DFT results

SevenNet-0 (machine-learned potential) run on molybdenum palladium sulfide MoPdS₄ in P2₁/c, monoclinic (remark: without LO-TO splitting) finished: highest zone-center phonon = 356 cm-1